DFT results

formula & space group & system & method & remark & net spin moment [Bohr magnetons per atom] \\
\hline
Rb₂P₂MnS₆(010) surface & P2₁/c & 18.3 Å film & HSE06 & - & 0.5 \\
CoCu2 & P2/m & (110) surface, 8.5 Å film & LDA & - & 0.5 \\
FeCoZn(100) surface & I4mm & 11.4 Å film & HSE06 & - & 1.6 \\
CoPt₂O₆ & - & (10-10) film, about 13 Å thick (on the ordered crystal's own axes), with Se for the outermost O & PBEsol & - & 0.4 \\
GdB₂ (gadolinium diboride) & - & (11-20) film, about 8 Å thick, with Y for the outermost Gd & HSE06 & - & 1.4 \\
HfNbMnCo(110) surface & F4̄3m & 6.5 Å film & r2SCAN & - & 0.7 \\
scheelite-type europium(II) molybdate(001) surface & - & 5.8 Å film & HSE06 & - & 1.2 \\
Ba₂Sr₂Ir₂O₉ & P3̄m1 & - & v2-sregTM & - & 0.3 \\
FeCo₃Ni₄ & R3m & - & r2SCAN & - & 1.4 \\
Pt₂CoNiGa₂ & P1̄ & - & HSE06 & - & 0.4 \\
LiFePb₂O₆ & C2/c & - & HSE06 & not the ground state & 0.5 \\
Co₅Pd(110) surface & P4/mmm & 7.2 Å film & AM05 & - & 1.5 \\
Pu₄BiSb₃ & Pm3̄m & - & LDA & - & 2.5 \\
Sr₃Co₂O₄Cl₂ & - & (101) film, about 8 Å thick, with Fe for the outermost Co & r2SCAN & - & 0.5 \\
double perovskite La₂ZnRhO₆(010) surface & - & 5.7 Å film & PBEsol & - & 0.1 \\
YAu & - & (100) film, about 11 Å thick, with Co for the outermost Au & BEEF-vdW & - & 0.1 \\